| crystal | case | functional | remark | core-level N 1s binding-energy shift (relative to N bonded to 2 C and Sb in gaseous Sb(NMe2)3) [eV] |
|---|---|---|---|---|
| α-cristobalite SiO₂(101) slab with single (Q3) silanols at a coverage of 4.9 nm⁻² | N atom (in C6H19N3Sb; bonded to H, 2 C and Sb) of reacted Sb(NMe2)3 (turned into C6H19N3Sb (with H from the slab, on O)), θ = 0.61 nm⁻² | PBEsol ΔSCF on r2SCAN+rVV10 geometries | not checked against measurements; other products may be lower; less sure, as electrons probably drifted into a level that the hole pulls down | 2.40 |